| crystal | space group | system | theory | remark | isotropic ⁷⁷Se hyperfine coupling a [MHz] | axial ⁷⁷Se hyperfine coupling b (A∥ = a + 2b) [MHz] |
|---|---|---|---|---|---|---|
| zinc-blende gallium arsenide | F-43m, #216 | Se-on-As substitution adjacent to an O-on-As substitution, charge +1, spin 1/2, about Cs symmetry, nucleus: Se with 4 Ga at 2.54 to 2.58 Å, part of the defect, 2.58 Å from the atom with the most spin | r2SCAN on HSE06 geometries | this charge is never the stable one; the isotropic part lacks core polarization; in a test radical the isotropic part was over 25% off the all-electron value | 113 | 22.3 |